{"compound": "Hf3TaRh2", "space_group": "P4/mmm", "method": "TASK", "density of states within about 0.2 eV of the Fermi energy [states/eV per atom]": 0.573}